First-principles data

Calculations on tetragonal Pd3 Rh1 Sc4 in No. 123 with PET-MAD-S 1.6 (machine-learned potential) yield a frequency of the lowest Γ-point optical mode (negative values denote imaginary frequencies) of 59.15 cm⁻¹.
Calculations on monoclinic Ni1 Pt1 Sb4 in No. 10 with DFT (PBEsol) yield a frequency of the lowest Γ-point optical mode (negative values denote imaginary frequencies) of 82.05 cm⁻¹.
Calculations on orthorhombic Co1 Fe1 Ni3 in No. 63 with MEAM (force field) yield a frequency of the lowest Γ-point optical mode (negative values denote imaginary frequencies) of 118.2 cm⁻¹.
Calculations on monoclinic Nb1 Pd1 in No. 12 with DFT (PBEsol) yield a frequency of the lowest Γ-point optical mode (negative values denote imaginary frequencies) of 111.7 cm⁻¹.